Computed values

Crystal, Space group, Case, Functional, a-axis lattice constant [Å], b [Å], Cell length c [Å], Crystallographic density D_x [g/cm^3], Mean nearest-neighbour distance [Å], Shortest Ge–X distance (X in the first shell) [Å]
Ni₄GeSi₃, Pm, uniaxially strained by +1% along [100], PBE, 5.302, 3.355, 5.691, 6.424, 2.308, 2.359